DFT results

Within optB88-vdW, neutral H_i in Ca2Pt3Zn in R-3m, No. 166 (calculated in a cell of 24 atoms) is found to have a density of states within about 0.4 eV of the Fermi level of 0.348 states/eV per atom.

Zr2Ru3In in P4/mmm was studied in PBEsol, where its density of states within about 0.4 eV of the Fermi level equals 0.429 states/eV per atom.

Within r²SCAN, neutral F_i in hexagonal AgNiO2 in P63/mmc, No. 194 (calculated in a cell of 32 atoms) (remark: doubtful: the cells may differ in a second way, such as a distortion that only some of them made, so their differences needn't come from the stated change) is found to have a density of states within about 0.4 eV of the Fermi level of 0.263 states/eV per atom, a spin polarisation near the Fermi level of 95.19 % and a largest spin moment on one atom of 1.386 μB.

Na_Nb in NbRh in P4/mmm, No. 123 (1 out of 16) was studied in HISS, where its density of states within about 0.4 eV of the Fermi level equals 0.690 states/eV per atom.

Si_N (6-fold site) in ZnWN2 in P63mc, No. 186 (doped with 6.25% silicon) was studied in r²SCAN, where its density of states within about 0.4 eV of the Fermi level equals 0.094 states/eV per atom.

CaCuBi in P63mc, No. 186 was studied in HSE06, where its density of states within about 0.4 eV of the Fermi level equals 0.033 states/eV per atom.

Within PBEsol, YCuSi in P63/mmc, No. 194 is found to have a density of states within about 0.4 eV of the Fermi level of 0.449 states/eV per atom.

Within r2SCAN+SOC, Au substituting for Nb (11-fold site) in Nb5Si3 in I4/mcm (5% Au) is found to have a density of states within about 0.4 eV of the Fermi level of 0.392 states/eV per atom.

Within PBEsol, Au4MgIn7 in Immm, No. 71 (two solute atoms near each other) is found to have a density of states within about 0.4 eV of the Fermi level of 0.327 states/eV per atom and an interaction energy of the pair (negative for attraction) of 0.046 eV.

Neutral Al_Ta (site 2 of 3) in Zr3Ta3Al2C4 in P3m1, No. 156 (calculated in a cell of 36 atoms) was studied in r2SCAN+SOC, where its density of states within about 0.4 eV of the Fermi level equals 0.307 states/eV per atom.

Within OFR2, 1T-TiSe2 is found to have a density of states within about 0.4 eV of the Fermi level of 0.304 states/eV per atom.

Ga4AlAsSb4 in R3m was studied in OFR2, where its density of states within about 0.4 eV of the Fermi level equals 0.051 states/eV per atom.